First-principles data

| Formula | Symmetry | Functional | Result | experimental value |
|---|---|---|---|---|
| C16H13N3O | Pc | r2SCAN+rVV10 shifted to the HSE06 gap | long-wavelength index of refraction 1.87; ε∞ 3.48; real refractive index (589 nm) 1.94; optical birefringence (λ → ∞) 0.211; birefringence at a wavelength of 589 nm 0.258; Abbe coefficient 15 | - |
| Cu8 Fe2 O21 P4 | C2 | r2SCAN+U shifted to the HSE06 gap | long-wavelength index of refraction 2.00; ε∞ 4.01; real refractive index (589 nm) 2.18; optical birefringence (λ → ∞) 0.111; birefringence at a wavelength of 589 nm 0.194; direct absorption onset at α = 1 μm⁻¹ 2.39 eV | - |
| Cs4AtBr3 | Cmmm | r2SCAN+rVV10 shifted to the HSE06 gap | long-wavelength index of refraction 1.67; ε∞ 2.78; real refractive index (589 nm) 1.70; optical birefringence (λ → ∞) 0.002; birefringence at a wavelength of 589 nm 0.002; Abbe coefficient 30 | - |
| Ag1 O8 Rh1 S2 | C2/m | r2SCAN shifted to the HSE06 gap | long-wavelength index of refraction 1.92; ε∞ 3.69; real refractive index (589 nm) 1.99; optical birefringence (λ → ∞) 0.096; birefringence at a wavelength of 589 nm 0.140; Abbe coefficient 14 | - |
| cotunnite-type SnCl2 | Pnma | r2SCAN+rVV10 shifted to the HSE06 gap | long-wavelength index of refraction 2.20; ε∞ 4.84; real refractive index (589 nm) 2.30; optical birefringence (λ → ∞) 0.093; birefringence at a wavelength of 589 nm 0.104; Abbe coefficient 18 | - |
| Cs3Rb3NiF8 (cesium rubidium nickel fluoride) | R-3m | r2SCAN+U shifted to the HSE06 gap | long-wavelength index of refraction 1.47; ε∞ 2.17; real refractive index (589 nm) 1.48; optical birefringence (λ → ∞) 0.001; birefringence at a wavelength of 589 nm 0.001; Abbe coefficient 72 | - |
| SrFeF5 | Immm | r2SCAN+U shifted to the HSE06 gap | long-wavelength index of refraction 1.46; ε∞ 2.12; real refractive index (589 nm) 1.47; optical birefringence (λ → ∞) 0.036; birefringence at a wavelength of 589 nm 0.040; Abbe coefficient 48 | - |
| Cs2CuAsO4 | P21/m | r2SCAN shifted to the HSE06 gap | long-wavelength index of refraction 1.72; ε∞ 2.96; real refractive index (589 nm) 1.75; optical birefringence (λ → ∞) 0.046; birefringence at a wavelength of 589 nm 0.060; Abbe coefficient 33 | - |
| KNaHfO3 | C2/c | r2SCAN shifted to the HSE06 gap | long-wavelength index of refraction 1.72; ε∞ 2.96; real refractive index (589 nm) 1.75; optical birefringence (λ → ∞) 0.074; birefringence at a wavelength of 589 nm 0.078; Abbe coefficient 45 | - |
| Br1 O3 Ti1 Y1 | C2/m | r2SCAN shifted to the HSE06 gap | long-wavelength index of refraction 2.07; ε∞ 4.28; real refractive index (589 nm) 2.12; optical birefringence (λ → ∞) 0.074; birefringence at a wavelength of 589 nm 0.083; Abbe coefficient 28 | - |
| Hg1 Np1 O8 Te2 | C2/m | r2SCAN+rVV10 shifted to the HSE06 gap | long-wavelength index of refraction 2.01; ε∞ 4.06; real refractive index (589 nm) 2.06; optical birefringence (λ → ∞) 0.095; birefringence at a wavelength of 589 nm 0.094; Abbe coefficient 33 | - |
| H2 Se1 Zr1 | R3m | r2SCAN shifted to the HSE06 gap | long-wavelength index of refraction 3.80; ε∞ 14.4; real refractive index (589 nm) 3.12; optical birefringence (λ → ∞) 0.748; birefringence at a wavelength of 589 nm 0.897; direct absorption onset at α = 1 μm⁻¹ 1.10 eV | - |
| C11H15N3O4S | P-1 | r2SCAN+rVV10 shifted to the HSE06 gap | long-wavelength index of refraction 1.74; ε∞ 3.02; real refractive index (589 nm) 1.79; optical birefringence (λ → ∞) 0.174; birefringence at a wavelength of 589 nm 0.224; Abbe coefficient 15 | - |
| Rb2LiLuSb2 (rubidium lithium lutetium antimonide) | Ibam | r2SCAN+rVV10 shifted to the HSE06 gap | long-wavelength index of refraction 2.52; ε∞ 6.37; real refractive index (589 nm) 2.99; optical birefringence (λ → ∞) 0.160; birefringence at a wavelength of 589 nm 0.419; direct absorption onset at α = 1 μm⁻¹ 2.33 eV | - |
| K2SO4 | Pnma | r2SCAN shifted to the HSE06 gap | long-wavelength index of refraction 1.54; ε∞ 2.38; real refractive index (589 nm) 1.55; optical birefringence (λ → ∞) 0.006; birefringence at a wavelength of 589 nm 0.006; Abbe coefficient 86 | refractive index = 1.4947 (arcanite, at 589 nm), size of the birefringence = 0.004 |
| MnGe2F6 | C2/c | r2SCAN+U+rVV10 shifted to the HSE06 gap | long-wavelength index of refraction 1.64; ε∞ 2.69; real refractive index (589 nm) 1.67; optical birefringence (λ → ∞) 0.094; birefringence at a wavelength of 589 nm 0.113; Abbe coefficient 29 | - |
| As1 Mn1 O5 Zn1 | Pnma | r2SCAN+U shifted to the HSE06 gap | long-wavelength index of refraction 1.89; ε∞ 3.58; real refractive index (589 nm) 1.95; optical birefringence (λ → ∞) 0.163; birefringence at a wavelength of 589 nm 0.194; Abbe coefficient 17 | - |
| Li4BiSc3S8 | R-3m | r2SCAN shifted to the HSE06 gap | long-wavelength index of refraction 2.57; ε∞ 6.61; real refractive index (589 nm) 2.76; optical birefringence (λ → ∞) 0.181; birefringence at a wavelength of 589 nm 0.252; direct absorption onset at α = 1 μm⁻¹ 3.02 eV | - |
| TlCu3Co4O12 (thallium copper cobalt oxide) | Im-3 | r2SCAN+U shifted to the HSE06 gap | long-wavelength index of refraction 2.89; ε∞ 8.35; real refractive index (589 nm) 3.35; direct absorption onset at α = 1 μm⁻¹ 1.99 eV; computed onset energy in excess of the band gap Eg 0.04 eV; direct absorption onset at α = 10 μm⁻¹ 2.63 eV | - |
| As2 Ba1 O8 Ru1 | P-3 | r2SCAN shifted to the HSE06 gap | long-wavelength index of refraction 2.04; ε∞ 4.15; real refractive index (589 nm) 1.95; optical birefringence (λ → ∞) 0.162; birefringence at a wavelength of 589 nm 0.970; direct absorption onset at α = 1 μm⁻¹ 1.93 eV | - |
| Ba2BiV3O11 | P21/c | r2SCAN shifted to the HSE06 gap | long-wavelength index of refraction 2.04; ε∞ 4.17; real refractive index (589 nm) 2.10; optical birefringence (λ → ∞) 0.069; birefringence at a wavelength of 589 nm 0.080; Abbe coefficient 24 | - |
| Sr2CuSbS5 | Cmc21 | r2SCAN shifted to the HSE06 gap | long-wavelength index of refraction 4.38; ε∞ 19.2; real refractive index (589 nm) 2.35; optical birefringence (λ → ∞) 1.711; birefringence at a wavelength of 589 nm 0.338; direct absorption onset at α = 1 μm⁻¹ 0.50 eV | - |
| MgUF5 (magnesium uranium fluoride) | C2/c | r2SCAN+U shifted to the HSE06 gap | long-wavelength index of refraction 1.51; ε∞ 2.29; real refractive index (589 nm) 1.54; optical birefringence (λ → ∞) 0.010; birefringence at a wavelength of 589 nm 0.011; direct absorption onset at α = 1 μm⁻¹ 3.20 eV | - |
| KGaTe2 (potassium gallium telluride) | C2/c | r2SCAN+rVV10 shifted to the HSE06 gap | long-wavelength index of refraction 2.45; ε∞ 6.03; real refractive index (589 nm) 2.72; optical birefringence (λ → ∞) 0.090; birefringence at a wavelength of 589 nm 0.187; direct absorption onset at α = 1 μm⁻¹ 2.43 eV | - |
| Br8 Pa2 Se1 | C2/m | r2SCAN+rVV10 shifted to the HSE06 gap | long-wavelength index of refraction 2.17; ε∞ 4.70; real refractive index (589 nm) 2.93; optical birefringence (λ → ∞) 0.332; birefringence at a wavelength of 589 nm 1.365; direct absorption onset at α = 1 μm⁻¹ 2.02 eV | - |
| C9H9NNaO7PS | P-1 | r2SCAN+rVV10 shifted to the HSE06 gap | long-wavelength index of refraction 1.76; ε∞ 3.09; real refractive index (589 nm) 1.84; optical birefringence (λ → ∞) 0.291; birefringence at a wavelength of 589 nm 0.407; Abbe coefficient 7.9 | - |
| Y3MoO6 (yttrium molybdenum oxide) | R-3 | r2SCAN+U shifted to the HSE06 gap | long-wavelength index of refraction 2.03; ε∞ 4.13; real refractive index (589 nm) 2.08; optical birefringence (λ → ∞) 0.007; birefringence at a wavelength of 589 nm 0.006; Abbe coefficient 29 | - |
| C9H12ClN3O3Zn | P-1 | r2SCAN+rVV10 shifted to the HSE06 gap | long-wavelength index of refraction 1.79; ε∞ 3.19; real refractive index (589 nm) 1.87; optical birefringence (λ → ∞) 0.488; birefringence at a wavelength of 589 nm 0.618; Abbe coefficient 11 | - |
| FrLuHgS3 | Cmcm | r2SCAN+rVV10 shifted to the HSE06 gap | long-wavelength index of refraction 2.30; ε∞ 5.31; real refractive index (589 nm) 2.43; optical birefringence (λ → ∞) 0.197; birefringence at a wavelength of 589 nm 0.245; Abbe coefficient 13 | - |
| KHg2MnCl8 | P-1 | r2SCAN+U+rVV10 shifted to the HSE06 gap | long-wavelength index of refraction 1.98; ε∞ 3.90; real refractive index (589 nm) 2.11; optical birefringence (λ → ∞) 0.186; birefringence at a wavelength of 589 nm 0.276; direct absorption onset at α = 1 μm⁻¹ 2.34 eV | - |
| Cs2RbYCl6 (cesium rubidium yttrium chloride) | Pmmn | r2SCAN+rVV10 shifted to the HSE06 gap | long-wavelength index of refraction 1.60; ε∞ 2.56; real refractive index (589 nm) 1.62; optical birefringence (λ → ∞) 0.002; birefringence at a wavelength of 589 nm 0.002; Abbe coefficient 44 | - |
| Ac2Mn2S5 | C2/m | r2SCAN shifted to the HSE06 gap | long-wavelength index of refraction 2.50; ε∞ 6.26; real refractive index (589 nm) 2.69; optical birefringence (λ → ∞) 0.088; birefringence at a wavelength of 589 nm 0.151; direct absorption onset at α = 1 μm⁻¹ 2.46 eV | - |